Calculated properties

With r2SCAN on HSE06 geometries, we obtain for Mn on In's site in bixbyite In2O3 (space group Ia-3) (charge 0, spin 2, on the In site with 6 O at a mean 2.19 Å, about C2 symmetry, nucleus: Mn with 6 O at 1.93 to 2.30 Å, part of the defect and with the most spin) a N↑ − N↓ in the atom's Voronoi cell of 3.823 electrons.
With binary-encounter-Bethe (BEB) theory on Hartree-Fock orbitals with an ωB97M-V threshold, we obtain for gaseous Se(OEt) (name: ethoxoselenium) (remark: not checked against measurements) a total electron impact ionisation cross-section at 10 eV of 0.189 Å², a total electron impact ionisation cross-section at 12 eV of 0.700 Å², a total electron impact ionisation cross-section at 15 eV of 1.68 Å², a total electron impact ionisation cross-section at 20 eV of 3.86 Å², a total electron impact ionisation cross-section at 30 eV of 7.14 Å² and a total electron impact ionisation cross-section at 50 eV of 9.90 Å².
With HISS, we obtain for a Se vacancy near the interface of amorphous HfO2 on monolayer WSe2 (1.6 Å into the monolayer WSe2 from interface 2, at a site bonded to 3 W, Fermi level at the VBM of monolayer WSe2, against trigonal Se) (remark: one site in one model; not checked against measurements) a formation energy of the 0 charge state of 3.11 eV, a formation energy of the -1 charge state of 4.26 eV and a formation energy of the -2 charge state of 6.05 eV.
Calculations on V_O in a-InGaZnO$_4$ (168-atom supercell, sample 6, E$_F$ at the CBM, referenced to ½O$_2$) with HSE06 hybrid DFT (remark: a learned potential made the glass; not checked against measurements) yield a sum of the lowest formation energy and the long-range migration barrier, charge +2 of 3.63 eV.